Calculated properties

Zr4CoNi (space group I422, tetragonal) by EAM (force field) -> bulk modulus 126 GPa
Co4PtAl5 (space group P4/mmm) by optB88-vdW -> density of states within about 0.2 eV of the Fermi level 0.355 states/eV per atom